Computed values

Cu [Fm-3m], pair of substitutional magnesium (replacing copper) and interstitial boron atoms, 108-atom host supercell / r2SCAN (remark: not checked against measurements; the lone B has another site of nearly the same energy; only an order of magnitude, with no vibrational entropy) / log₁₀ K_pair at 100 °C (dilute-limit equilibrium ratio of pair concentration to the product of isolated-solute concentrations, all per host atom): 3.5 / log₁₀ K_pair at 400 °C (dilute-limit equilibrium ratio of pair concentration to the product of isolated-solute concentrations, all per host atom): 2.4